DFT results

Within Tersoff (force field), Ge5Si7 (Cm, No. 8) (ε_biax = +1% in the (001) plane) is found to have a volume per atom of 21.3 A^3/atom.
B4N3As (Imm2, No. 44) was studied in PBE+D3(BJ), where its volume per atom equals 10.9 A^3/atom.